formula & space group & system & theory & remark & local spin population from Voronoi analysis [electrons] & s-orbital spin population in the atom's PAW sphere [electrons] & Nd↑ − Nd↓ in the atom's PAW sphere [electrons] \\
\hline
diamond cubic Si & Fd-3m & interstitial Ge, charge +1, spin 1/2, about C3v symmetry, nucleus: Si with 4 Si at 2.35 to 2.41 Å, 2.97 Å from the atom with the most spin, mean of 3 alike & HSE06 & this charge is never the stable one; probably depends on the cell's size & 0.017 & 0.002 & 0.003 \\